Simulation summary

HSE06 on r2SCAN geometries gives a Zn atom (bonded to 4 O; 2.97 Å from the defect) at interstitial H (charge -1; as H on metal; nearest metals Zn at 1.6 Å, Ga at 2.0 Å, Zn at 3.0 Å, Zn at 3.1 Å and In at 3.2 Å) in low-density amorphous structure of InGaZnO$_{4}$ at 5.53 grams per cubic centimetre (remark: such values missed their lab check; a learned potential made the glass; usually not the lowest form at this charge) a quadrupole coupling C_Q of ⁶⁷Zn of -22.4 MHz.